First-principles data

Crystal, Symmetry, Case, Functional, Remark, Result
bare (111)-oriented gold surface, -, "ordered monolayer of the carboxylic acid C12H22O2 (R-COOH → RCOO* + ½ H2, R = undec-10-enyl), grafting density 3.92 molecules/nm², 2 per simulation cell", optB88-vdW on rev-vdW-DF2 geometries, this kind of calculation missed its lab check; such changes were mostly too negative; noisy by about 0.05 eV; without the herringbone reconstruction, work function shift ΔΦ on coating -0.56 eV
"MoSi₂(110) surface step SiBr₃Cl(a) → SiBr₂Cl(a) + Br(a) (tetragonal phase, Mo/Si-terminated)", -, -, RPBE//rev-vdW-DF2, not checked against measurements, ΔrE for separately adsorbed species -0.60 eV
substitutional P at the Σ5(310)[001] symmetric tilt grain boundary in fcc Cu, -, "coverage of 1 P per 0.20 nm² of grain boundary, strained in tension perpendicular to the boundary at 0 K without Poisson contraction, 40-site bicrystal supercell with a smallest lateral dimension of 3.6 Å and boundaries separated by 12 Å", RPBE, not checked against measurements, change in ideal tensile strength relative to the clean grain boundary -27.7 %
ordered Hf₀.₅Zr₀.₅O₂, Pc, "complex formed by an Al atom occupying a Zr lattice site and a vacancy on the O sublattice, polar orthorhombic phase, Hf and Zr in alternate (001) planes, charge 0, spin 1/2, on the O site with 2 Hf and 2 Zr at a mean 2.19 Å, about C1 symmetry, nucleus: O with 2 Hf at 2.14 to 2.23 Å and 2 Zr at 2.16 to 2.24 Å, 2.24 Å from the atom with the most spin", PBEsol on HSE06 geometries, -, ¹⁷O A_iso -6.04 MHz; uniaxial hyperfine constant b of the oxygen-17 nucleus (A∥ = a + 2b) -3.05 MHz; ¹⁷O CQ -1.19 MHz; Voronoi atomic spin population ρ 0.053 electrons